{"formula": "initially clean Cu(100) with 1.0 Cl atoms added per nm²", "case": "recoil ejection of CuCl from the surface, outward-normal kick to the whole CuCl group incl. shared ligands, 8 Cu-Cu and 3 Cl-Cu bonds to the surface, Cu 1.67 Å below the highest atom, 1.01 nm² cell, 0 K, single trajectory at 5.193 eV recoil", "xc": "r²SCAN molecular dynamics", "kinetic energy of the CuCl along the normal (at 186.65 fs) [eV]": 0.50}